Computed values

trigonal GeBi<sub>4</sub>Te<sub>7</sub> (P-3m1), erbium atom occupying a bismuth lattice site (Er<sub>Bi</sub>) (site 2 of 2), substitution level 1/12 | r2SCAN+rVV10 | net μ<sub>spin</sub> per cell 3 Bohr magnetons | highest spin moment of any atom 2.845 Bohr magnetons